With HSE, we obtain for ordered TiSe0.5S0.5 (P-6m2, hexagonal) (3/3 superlattice) a volume of 15.5 Å³/atom.